Simulation summary

crystal	symmetry	functional	computed lowest direct band-gap energy E_dir [eV]
BaPbSn2O6	P4/mmm, No. 123	HSE06@PBE	3.614